Calculated properties

1. rhombohedral HoKO₂ (R-3m): r2SCAN+rVV10 enthalpy of formation -3.11 eV per atom
2. hexagonal CdSc₂N (P6₃/mmc): r2SCAN enthalpy of formation -1.17 eV per atom
3. stillwellite-type LaGeBO₅ (P3₁): r2SCAN enthalpy of formation -2.78 eV per atom
4. SrPb7Zr4Ti4O24 (Fmm2): r2SCANh enthalpy of formation -2.73 eV per atom